Computed values

formula  space group  functional  energy of mixing from RbKCdSn and RbKCdSi in the Amm2 structure [meV/atom]
Rb2K2Cd2SnSi  Amm2  PBEsol+D3  0.732